At the optB86b-vdW level, a (001) film of In (about 7 Å thick, with Fe for the outermost In) shows a magnetic moment per atom of 1.25 μ_B/atom.
At the PBE level, Si3CGe2 (space group Imm2) (biaxially strained by +1.6% in the ordered crystal's own (001) plane) shows a density of states within about 0.4 eV of the Fermi energy of 0.078 states/eV per atom.